D019 Fe3Sn [P63/mmc], +5.4% shear strain between [11-20] and [0001] / DFT (r2SCAN) (remark: doubtful: two programs disagree under PBEsol) / min. Fe–1NN distance: 2.467 Å
OsRuFe2P8 [C2/m] / hybrid DFT (HSE06) / min. Fe–1NN distance: 2.250 Å / maximum distance from Fe to its first-shell neighbors: 2.254 Å